Computed values

At the r²SCAN level, Mg3Nb2O8 (R-3m, rhombohedral) shows a net magnetic moment μ of 0.00 Bohr magnetons per atom.

At the r²SCAN level, Y5C (R-3m, rhombohedral) shows a volumetric mass density of 4.43 g/cc, a decomposition energy (negative if stable) of 31 meV per atom, a cohesive energy of 4.88 eV per atom and an electronic DOS g(E_F) of 0.81 per eV per atom.

According to r²SCAN, the (111) surface of Pd3Au13 (Amm2) has a surface energy γ of 1.00 J/m2.

At the the study of adsorption in HSE06 (starting from r2SCAN's structures) level, the (112) surface of ThAuAl2 (Cmcm) shows an energy of adsorption of COOH from the Heyd–Scuseria–Ernzerhof (HSE06) functional of -2.00 eV, an energy of adsorption of HCOO from the Heyd–Scuseria–Ernzerhof (HSE06) functional of -3.32 eV and a HSE06 adsorption energy difference (COOH minus HCOO) of 1.328 eV.

According to the study of a defect (r2SCAN, against HSE06's band edges), interstitial N in β-TaON (P21/c) has a defect formation enthalpy at mid-gap E_F under the growth conditions most favourable to the defect of 5.11 eV and an interstitial E_f at E_F = E_g/2 (elemental chemical potential) of 4.08 eV.

According to r²SCAN, Zr2CuGa3 (Cm) has an atomic volume of 16.8 Å^3/atom.

According to r2SCAN+U, Na6Ni3MnSb2O12 (P2, monoclinic) has an atomic volume of 11.0 Å^3/atom.

According to r²SCAN, TmPt2Si (Pnma, orthorhombic) has a volumetric mass density of 14.36 g/cc, a decomposition energy (negative if stable) of -14 meV per atom and an electronic DOS g(E_F) of 0.35 per eV per atom.

According to r²SCAN, Hf4NiGe4 (C2/m, monoclinic) has a shear elastic modulus of 78 GPa and an E of 199 GPa.

According to r2SCAN+rVV10, Pb4GeTe5 (R-3m, rhombohedral) has a ΔE_f of -0.38 eV per atom.

At the PBEsol level, HfZr4N6 (C2/m, monoclinic) shows a calculated band gap of 0.00 eV.

According to r²SCAN, a neutral S vacancy in Ni6SiS2 (I-4m2) (S-rich) has a ΔE_f of 2.71 eV.

According to r2SCAN+U, orthorhombic perovskite LaVO3 has a volumetric mass density of 6.50 g/cc.

At the r²SCAN level, NbGa3(110) (I4/mmm, tetragonal) shows an electron work function of 4.01 eV.

According to r²SCAN, Co3Ga(21-30) (P63/mmc, hexagonal) has a surface energy γ of 1.65 J/m2.

According to r²SCAN, NaCdGe (P21/c, monoclinic) has a bulk modulus of 35 GPa.

According to r²SCAN, a dilute Cl solute in Ti2NbC2 (C2/c) has a C-site substitutional solution enthalpy of Cl of -0.04 eV, an enthalpy of solution of Cl substituting for C at the solubility limit of 2.76 eV and a Cl_C defect relaxation volume ΔV_rel of 8.1 Å³.

At the r2SCAN+rVV10 level, a neutral vacancy on the selenium sublattice (V_Se) in LaBiSe (P4/nmm, tetragonal) shows a ΔM_tot per vacancy of 0.00 μ_B.

According to r²SCAN, GdCo2B2 (I4/mmm, tetragonal) has a bulk modulus of 152 GPa.

According to HSE06, LiFeGeO4 (R3, rhombohedral) has a calculated E_g^dir of 4.60 eV, a volumetric mass density of 3.68 g/cc and a decomposition energy (negative if stable) of -9 meV per atom.

According to r²SCAN, epsilon-Ti2N(210) (P42/mnm, tetragonal) (remark: on (210), with the saddle 1.19 eV below the gas) has a dissociative adsorption barrier of gas-phase H2O (r2SCAN) of 0.00 eV.

At the r2SCAN, against HSE06's band edges level, lanthanum-site silver (Ag_La) in La3Ga5O12 (Ia-3d, cubic) shows a donor depth below E_c of 4.00 eV, an acceptor CTL w.r.t. VBM of 1.45 eV and a deepest defect level measured from the nearest band edge of 2.34 eV.

According to HSE06 with spin-orbit coupling where it matters, at 300 K, ZnGeSbAs (Cc, monoclinic) has a m*_DOS,h (HSE06) of 0.24 mₑ.

At the HSE06 level, Ca23Ge4VO32 (Cmmm, orthorhombic) shows a volumetric mass density of 3.59 g/cc and a decomposition energy (negative if stable) of 85 meV per atom.